First-principles data

triclinic Ba4TiN4 (P-1) | DFT-r2SCAN | calculated density 5.68 g cm⁻³ | energy above the convex hull of competing phases 44 meV per atom | cohesive energy per atom 4.57 eV per atom